MnAg2 [P4/nmm] by r2SCAN+DMFT at 600 K with a fixed double counting → relative change in ρ at one-tenth of the assumed scattering rate 33 %, paramagnetic-state power factor at 600 K from dynamical mean-field theory 1.6 μW/(cm K²), electronic thermal conductivity κ_e in the paramagnetic state at 600 K from DMFT 21.2 W m-1 K-1
OsTe₄W₂ [P1] by phonons at Γ and the response to a field (r2SCAN+rVV10) → ε_s (AMSET input) 18.2, effective energy of the polar optical phonons 19 meV
MnNi₂O₃ [P-3m1] by r²SCAN → mean atomic volume 9.5 Å3/atom
B₄InMg₃ [P-6m2], spin-orbit: if heavy by linear response in r2SCAN → λ 0.39
CoNb₂O₈Ti [C2] by HSE06, on the structure from r2SCAN+U, of the electrons alone, at long wavelengths → n 2.337, refractive index anisotropy (Δn) 0.340
Ag₆CaGe₄Mg₂O₁₂ [C2/m] by r2SCAN, for the best-conducting or the mean polarisation → ħω at interband Im ε = 1 (best-conducting or mean polarization) 3.57 eV, E_pl of the lowest plasmon mode (best-conducting or average polarization) 2.09 eV
SrMg(TeO3)2 [P21/c] by r²SCAN → ρ 5.19 g/cm^3, ΔE vs. competing phases 15 meV/atom, atomisation energy per atom 4.51 eV per atom
B2 AlIr by r²SCAN → modulus of rigidity (G) 131 GPa, elastic modulus (E) 335 GPa
NNbS [P2₁3] by r2SCAN+rVV10 → mean atomic volume 14.2 Å3/atom
Y6Bi5Te7 [C222], compare: mixture by LDA against the same mixture → LDA energy relative to the mixture of competing phases 4 meV/atom
CdIn2SnP4 [I-4] by an optimally tuned hybrid with spin-orbit coupling → computed bandgap 1.33 eV
CoNi₄Si₈Zn₂ [C2/m], no spin by r²SCAN → ρ 5.47 g/cm^3, atomisation energy per atom 4.57 eV per atom, DOS at E_F 0.326 per eV per atom
fluorite-type AuGa₂ by r²SCAN → transport spin polarization (negative if minority spins dominate) 0.00 %, smallest principal value of the plasma frequency tensor 7.81 eV, largest principal value of the plasma frequency tensor 7.81 eV, resistivity scaling figure of merit ρ_0 × λ 10.5 10⁻¹⁶ Ω m², ρ × λ (best axis) 10.5 10⁻¹⁶ Ω m², ρλ figure of merit along the least favorable axis 10.5 10⁻¹⁶ Ω m²
AlCdCuTe₄Zn [I-4], carriers: electrons by a thermal average over PBEsol's bands (fitted to HSE06's) → electron conductivity effective mass (HSE06) 0.139 m0
Bi₃Na₄ [I4/mmm] by r2SCAN, from the optical spectrum → Drude plasma frequency 6.50 eV
Rh2PdSi [Pnma], (100) surface by r²SCAN → surface energy γ 2.13 J/m²